Calculated properties

r2SCAN meta-GGA run on Ni3Si [Pm-3m], Ar trapped at a vacancy of Si, Ar next to 12 Ni finished: d_min(Ar-Ni) = 2.60 Å, off-center displacement of Ar from the vacancy at the nearest ideal Si site = 0.00 Å